At the DFT (PBE) level, Co₃Lu₃Sb₄ (I4̄3d) shows a net magnetization of 0.0 μ_B/atom. At the DFT-LDA level, MnGe₃S₂Se₂ (Imm2) (-3% biaxial strain in the (001) plane) shows a net magnetization of 0.6 μ_B/atom. At the r2SCAN+rVV10 level, CoFeB₂ (Pmn2₁) (+3% biaxial strain in the (001) plane) shows a net magnetization of 0.3 μ_B/atom. At the rSCAN level, face-centered cubic nickel shows a net magnetization of 0.7 μ_B/atom. Measurements on Ni (Fm-3m) find a saturation moment per atom of 0.6 μB (bulk value).